| crystal | symmetry | system | theory | remark | result |
|---|---|---|---|---|---|
| a-InZnO (In:Zn = 1:3) | - | Zn atom (bonded to 4 O; 3.92 Å from the defect) at an O vacancy (charge +2; the missing O was bonded to 4 Zn; nearest metals Zn at 2.4 Å, Zn at 2.5 Å, Zn at 2.5 Å, Zn at 2.6 Å and Zn at 2.8 Å) | r2SCAN | such values missed their lab check; a learned potential made the glass | quadrupole coupling C_Q of ⁶⁷Zn -17.1 MHz; field-gradient asymmetry η 0.78 |
| gas-phase reaction W(CO)5 → W(CO)4 + CO | - | - | a collision-limit estimate on PBE0-D3(BJ) | not checked against measurements | log10 of an upper bound on the high-pressure rate constant in s⁻¹ (200 °C) -3.4; log10 of an upper bound on the high-pressure rate constant in s⁻¹ (300 °C) 0.4; log10 of an upper bound on the high-pressure rate constant in s⁻¹ (400 °C) 3.0 |
| Au | Fm-3m | Mn on Au's site at the top of the slip by 1/6[11-2] on (111) | RPBE on r2SCAN geometries | not checked against measurements | segregation energy (on the site nearest the fault plane, negative if bound) 0.047 eV; segregation energy (on the lowest site near the fault, negative if bound) -0.001 eV |
| asymmetric 41.0° grain boundary (1 -11 7)/(3 -3 1) (Σ57) in fluorite CoSi2 | - | - | r2SCAN | - | radius of the largest interstitial hole, to the nearest nucleus 2.30 Å |
| elementary step *BO → *B + *O on Mo(110) | - | - | rev-vdW-DF2 | this method missed its lab check | activation barrier from the adsorbed reactant 1.05 eV |
| tetragonal (P42/nmc) Hf0.5Zr0.5O2 with Sc on 6.25% of the cation sites, compensating vacancies on 1.56% of the O sites and uncompensated vacancies on 3.12% of the O sites | - | stress-free, one quasi-random Hf15Zr15Sc2O61 cell | HSE06 on r2SCAN+rVV10 geometries | not checked against measurements | highest filled level relative to the polar Pca21 phase's (aligned at the anions) 0.71 eV; lowest empty level relative to the polar Pca21 phase's (aligned at the anions) 0.41 eV |
| a-InGaZnO<sub>4</sub> | - | Ga atom (neighbours O at 1.79, 1.83 and 1.88 Å; H at 1.64 Å; nearest metal Ga at 2.94 Å; 1.64 Å from the defect) at an O vacancy holding one H (charge -1; as H on metal; the missing O was bonded to 1 In, 2 Ga and 1 Zn; nearest metals Zn at 1.8 Å, Ga at 2.2 Å, Ga at 2.4 Å, In at 2.5 Å and Ga at 2.9 Å) | HSE06 ΔSCF on r2SCAN geometries | not checked against measurements; a learned potential made the glass; it may ionize in a larger cell; metals trap two of the electrons, and in HSE06 such forms are almost never as stable as charge +1; includes a lasting rearrangement of the glass; without the cell's charged background, about 0.2 eV higher per unit of positive charge | core-level Ga 2p binding-energy shift (relative to its element's mean in the defect-free film) 0.01 eV |
| Si(110) with adsorbed H covering the rest of the surface | - | band of the Si-H stretch of SiH bonded to three Si (2 modes per cell) at the reacting site before the step SiH3* → SiH* + H2(g) (at two bonded surface atoms (Ge-SiH3 and Ge-H)), 1.3 nm² supercell | r2SCAN+rVV10 | - | harmonic wavenumber of the band's lowest mode 2144 cm-1; harmonic wavenumber of the band's highest mode 2159 cm-1; harmonic wavenumber (as seen by a field normal to the surface) 2156 cm-1; harmonic wavenumber (as seen by a field parallel to the surface) 2151 cm-1 |
| non-crystalline Al<sub>2</sub>O<sub>3</sub> with 7.2 surface OH groups per square nanometer | - | reaction [C6H4N3]* + MoO2Cl2 → Cl* + [C6H4N3]MoO2Cl at a full inhibitor layer of benzotriazole (bound by benzotriazole + OH* → C6H4N3* + H2O; 3.6 per nm²), less one molecule per cell,, 1.11 nm² periodic slab, gas held at 10 Pa | transition-state theory on HSE06-D3(BJ)//r2SCAN+rVV10 | not checked against measurements; from a constrained structure, not a true saddle; one patch of a glass that a learned potential made; the slab has a lower form; with estimated vibrations | log10 of the rate constant of the reaction from the adsorbed state in s⁻¹ (400 °C) -1.5 |
| single gold atom on free-standing monolayer 1H-MoS<sub>2</sub> with O in place of both S atoms of one column | - | - | rev-vdW-DF2 on r2SCAN+rVV10 geometries | the same calculation in r2SCAN+rVV10 missed its lab check | energy relative to the free atom (at the transition state for passing through) 4.75 eV; energy relative to an adatom on the pristine sheet (at the transition state for passing through) 5.65 eV |
| zinc-blende SiGe | F-43m | interstitial C, an ordered alloy, charge +1, C2v symmetry, atom: the defect's C, with 2 Si and 1 Ge as neighbours | r2SCAN | - | single-atom (Einstein) wavenumber (stiffest axis, with all other atoms held) 802 cm-1; single-atom (Einstein) wavenumber (middle axis, with all other atoms held) 681 cm-1; single-atom (Einstein) wavenumber (softest axis, with all other atoms held) 282 cm-1 |
| W(110) (clean surface) | - | reaction HfCp2Me2 → Hf(C5H5)2Me* + Me* (HfCp2Me2 = bis(cyclopentadienyl)dimethylhafnium) at a full inhibitor layer of butylphosphonic acid (bound by BuPO3H2 → PC4H10O3* + ½ H2; 5.4 per nm²), 1.48 nm² surface unit cell | rev-vdW-DF2//r2SCAN+rVV10 | not checked against measurements; a surface atom is drawn up, over an unknown barrier; from a constrained structure, not a true saddle; its electronic state is in doubt; the inhibitors move aside, over an unknown barrier | transition-state energy (relative to the separated reactants) 11.48 eV; activation barrier (from the adsorbed state) 12.01 eV; shift of the transition-state energy by the inhibitor (inhibited less uninhibited surface, each at its best site) 13.36 eV |
| EtCpH* on Ru(0001) | - | EtCpH: 1-ethylcyclopentadiene | r2SCAN+rVV10//rev-vdW-DF2 | the same calculation in rev-vdW-DF2 missed its lab check | adsorption energy (negative if bound) -2.86 eV; formation energy (against CH4(g) and H2(g)) 5.16 eV |
| one Re atom on free-standing graphene with a six-atom hole (one ring) whose 6 rim atoms each carry one F | - | where it lands, in a periodic sheet of 72 atoms | r2SCAN+rVV10 | - | work function (on the atom's side) 4.14 eV |
| the gas-phase dissociative ionization e⁻ + RuF(OH) → Ru(OH)⁺ + F + 2 e⁻ | - | - | B2GP-PLYP-D3(BJ)//ωB97X-D3(BJ) | not checked against measurements | thermochemical threshold energy at 0 K 12.74 eV |
| Ba + Pt system (two neutral atoms in free space) | - | most stable electronic state found, plus sign indicates excess positive charge on the Pt side | scalar-relativistic r2SCAN | - | dipole moment (0.9 Å apart) 1.57 D; dipole moment (1 Å apart) -2.04 D; dipole moment (1.1 Å apart) -4.15 D; dipole moment (1.2 Å apart) -5.26 D; dipole moment (1.3 Å apart) -5.86 D; dipole moment (1.4 Å apart) -6.16 D |
| gas-phase bond fission of SiH<sub>2</sub>Cl<sub>2</sub> yielding SiH<sub>2</sub>Cl + Cl | - | - | CCSD(T)//ωB97X-D3(BJ) | not checked against measurements | bond dissociation energy at 0 K 4.71 eV |
| wz-Al<sub>0.67</sub>Sc<sub>0.33</sub>N:Ca,Hf with 8.33% Ca and 8.33% Hf as percentages of all cation sites | - | fully relaxed Al<sub>24</sub>Sc<sub>16</sub>Hf<sub>4</sub>Ca<sub>4</sub>N<sub>48</sub> supercell, one special quasi-random structure | r2SCAN+rVV10 | this method missed its lab check | optical permittivity perpendicular to c 5.30; optical permittivity along c 5.59 |
| anatase TiO2 | I41/amd | Mg on Ti's site, charge -2, atom: Ti with 6 O at 1.87 to 2.04 Å, 3.0 Å from the defect | PBEsol ΔSCF on r2SCAN geometries | such values missed their lab check, which had only other elements | core-level Ti 2p binding-energy shift (relative to the perfect crystal) -0.26 eV |
| noncrystalline SiO<sub>2</sub> surface with 4.1 OH per 100 Å² | - | etch step (*O)3SiF + MeOH(g) → (*O)2SiF(OCH3) + *OH (MeOH breaking the Si-O back bond), Si center, neighbors before reaction F (1.58 Å), O (1.60 Å), O (1.61 Å) and O (1.63 Å), scission of the 1.63 Å bond, 1.45 nm² cell | transition-state theory on RPBE//r2SCAN+rVV10 | r2SCAN+rVV10 missed its lab check on barriers; one patch of a glass that a learned potential made; one site of one small amorphous model; the reference surface relaxed to a lower form; the surface is metastable, as it has a lower form | log10 of the rate of crossing the barrier in s⁻¹ (from the gas at 1 Torr, per free site, 25 °C) -21.1; log10 of the rate of crossing the barrier in s⁻¹ (from the gas at 1 Torr, per free site, 250 °C) -11.5; log10 of the rate of crossing the barrier in s⁻¹ (from the gas at 1 Torr, per free site, 600 °C) -6.3 |
| gas-phase dissociation PCl2(OiPr) → PCl(OiPr) + Cl | - | - | B2GP-PLYP-D3(BJ)//ωB97X-D3(BJ) | not checked against measurements | bond dissociation energy at 0 K 3.50 eV |
| reaction Co(acac)2* + H* → Co(acac)* + Hacac* on Co/Si-terminated CoSi(100) | - | Hacac: acetylacetone (enol), acac: acetylacetonate | harmonic transition-state theory on r2SCAN+rVV10//rev-vdW-DF2 | the same calculation in rev-vdW-DF2 missed its lab check on barriers; DFT didn't follow the whole path; the slab's lower magnetic state isn't used | log10 of the forward rate constant in s⁻¹ (200 °C, per site at unit coverages) -2.5; log10 of the forward rate constant in s⁻¹ (300 °C, per site at unit coverages) 0.4; log10 of the forward rate constant in s⁻¹ (400 °C, per site at unit coverages) 2.5 |
| Pca2_1 ZrO<sub>2</sub> (111) slab in vacuum (5 cation layers) | - | polarization along c, per 46 Å² cell: 1 H<sub>2</sub>O on each side, 1 H⁺ removed from the positive side and added to the negative side | r2SCAN+rVV10 | not checked against measurements | mean bond length of O bound to 3 cations (at the polarization's negative face) 2.14 Å; mean Bader charge of O bound to 3 cations (at the polarization's negative face) -1.33 e; mean bond length of O bound to 4 cations (at the polarization's negative face) 2.19 Å; mean Bader charge of O bound to 4 cations (at the polarization's negative face) -1.35 e; mean bond length of OH bound to 1 cation (at the polarization's negative face) 2.07 Å; mean Bader charge of OH bound to 1 cation (at the polarization's negative face) -0.67 e |
| gaseous Ru(allyl)(cod) | - | name: (allyl)(1,5-cyclooctadiene)ruthenium | r2SCAN-D4//ωB97X-D3(BJ) | not checked against measurements | vertical ionization energy 6.73 eV; adiabatic ionization energy 6.17 eV; vertical electron affinity 0.92 eV; adiabatic electron affinity 1.23 eV; anion vertical detachment energy 1.82 eV |
| zinc-blende BP | - | As replacing B, neutral, defect concentration 1 × 10²⁰ cm⁻³ | HSE06 (partly with r2SCAN force constants) + T-matrix and Boltzmann transport | the same calculation in r2SCAN missed its lab check; rough, as its electronic state depends on the k-points; the force constants are rough | lattice thermal conductivity at 200 K 213 W/(m K); lattice thermal conductivity at 400 K 117 W/(m K); lattice thermal conductivity at 600 K 87.7 W/(m K) |
| hydroxylated tetragonal SrTiO3(001), SrO-ended, with 3.3 OH that bridge two Sr and 3.3 lattice OH per nm² | - | etch step *Sr + *OH + HI(g) → *Sr-I + H2O(g) (HI turning OH into H2O, with its I going to Sr), surface unit cell of 1.21 nm² | rev-vdW-DF2//r2SCAN+rVV10 | not checked against measurements; the surface is metastable, as it has a lower form | reaction energy (from the separated reactants to the separated products) -1.15 eV |
| monoclinic HfO<sub>2</sub> | P2<sub>1</sub>/c | Co replacing Hf | r2SCAN | - | local moment on the Co atom (charge -2, in its PAW sphere) 2.69 μB; local moment on the Co atom (charge -3, in its PAW sphere) 2.00 μB |
| gaseous MoCp(OH) | - | name: (cyclopentadienyl)(hydroxo)molybdenum | PBE0-D3(BJ)//ωB97X-D3(BJ) | not checked against measurements | vertical ionization energy 6.23 eV; adiabatic ionization energy 6.07 eV; vertical electron affinity 0.15 eV; adiabatic electron affinity 0.19 eV; anion vertical detachment energy 0.19 eV |
| gas-phase dissociative electron attachment e⁻ + TiCpF2 → TiCpF⁻ + F | - | - | B2GP-PLYP-D3(BJ)//ωB97X-D3(BJ) | not checked against measurements; a ground state's spin is unsure | thermochemical threshold energy at 0 K 5.83 eV |
| Rh(CH<sub>2</sub>CHCH<sub>2</sub>)(CO)<sub>2</sub>* dissociation to Rh(CH<sub>2</sub>CHCH)(CO)<sub>2</sub>* + H* at the (211) surface of rhodium | - | - | rev-vdW-DF2 | - | C-H distance in the transition state (breaking bond) 1.64 Å; magnitude of the transition state's imaginary frequency (rigid slab) 792 cm-1; net Bader charge on the adsorbate in the transition state -0.36 e; zero-point correction to the forward barrier -0.11 eV |
| a-Ga<sub>2</sub>O<sub>3</sub> | - | O atom (neighbours Ga at 1.77 Å (which has 4 O), Ga at 1.78 Å (3 O); 3.28 Å from the defect) at an O vacancy (charge +1; the missing O was bonded to 4 Ga; nearest metals Ga at 1.7 Å, Ga at 2.1 Å, Ga at 2.2 Å, Ga at 2.3 Å and Ga at 3.3 Å) | LAK on r2SCAN geometries | a learned potential made the glass; this form is never the stable one in HSE06 | net s spin on the atom (in its PAW sphere) 0.003 electrons; net p spin on the atom (in its PAW sphere) 0.050 electrons |
| gas-phase reaction [IrCl(CO)2]2 → 2 IrCl(CO)2 | - | - | a collision-limit estimate on r2SCAN-D4//PBE0-D3(BJ) | not checked against measurements | log10 of an upper bound on the high-pressure rate constant in s⁻¹ (200 °C) -2.8; log10 of an upper bound on the high-pressure rate constant in s⁻¹ (300 °C) 1.2; log10 of an upper bound on the high-pressure rate constant in s⁻¹ (400 °C) 4.0 |